an extra F atom in amorphous Ta2N, mean over cells, without zero-point energy by RPBE on rescaled r2SCAN geometries (remark: not checked against measurements; a cell of the glass isn't fully settled; for H in metallic glasses such barriers are mostly above the measured ones; a learned potential made the glass) -> activation energy Q<sub>p</sub> for permeation from gaseous F<sub>2</sub> on a per-atom basis -0.54 eV